[B3LYP-D4/C-PCM] first transition state in the aqueous oxidation of the Si-P bond of SiH2(OH)-PH2 (a cluster model of phosphorus-doped silicon) by H2SO5, 3 further explicit waters, etchant at 1 mol/L, its parts already together, multistep oxidation; at this point: P-O forms, O-O breaks and H transfer: silicon–phosphorus separation along the bond to the leaving group = 2.266 Å, imaginary frequency magnitude = 524 cm^-1